* LaOBr (001) covered by Ti (0001): r²SCAN+rVV10 metal–substrate distance 2.19 Å
* CaF₂ (111) covered by Au (111): r²SCAN+rVV10 metal–substrate distance 2.73 Å
* Ga(010) on Sc2O3(110) (bixbyite structure): r²SCAN+rVV10 metal–substrate distance 1.95 Å
* LaPO₄ (001) covered by Ag (111): r²SCAN+rVV10 metal–substrate distance 2.15 Å
* Al-ended LiAlO₂ (101) covered by CoAl (110): r²SCAN+rVV10 metal–substrate distance 1.58 Å
* BaO (001) covered by Mo (110): r²SCAN+rVV10 metal–substrate distance 2.43 Å
* ZrSiO₄ (101) covered by Al (001): r²SCAN+rVV10 metal–substrate distance 2.00 Å
* baddeleyite-type ZrO₂ (1̄11) covered by Mg (0001): r²SCAN+rVV10 metal–substrate distance 1.53 Å